Simulation summary

Within CCSD(T)//ωB97X-D3(BJ), the dissociative attachment process e + AlCl(AsH3) → Cl + Al(AsH3)⁻ in the gas phase (remark: not checked against measurements) is found to have a thermochemical threshold at 0 K of 4.49 eV. the gas-phase dissociative electron attachment e⁻ + WPhCl5 → WPhCl4 + Cl⁻ was studied in PBE0-D3(BJ)//ωB97X-D3(BJ) (remark: not checked against measurements), where its thermochemical threshold at 0 K equals -1.66 eV. Within ωB97M-V//ωB97X-D3(BJ), the gas-phase ion-pair formation e⁻ + TiCl3(OAc) → TiCl2(OAc)⁺ + Cl⁻ + e⁻ (remark: not checked against measurements) is found to have a thermochemical threshold at 0 K of 7.56 eV. the gas-phase dissociative ionization e⁻ + CrMe2 → CrMe + CH3⁺ + 2 e⁻ was studied in r2SCAN-D4//ωB97X-D3(BJ) (remark: not checked against measurements), where its thermochemical threshold at 0 K equals 12.08 eV.